First-principles data

HfNbCoSi2 in C2/m; GGA-PBEsol (remark: without LO-TO splitting); ω_max(Γ): 476 1/cm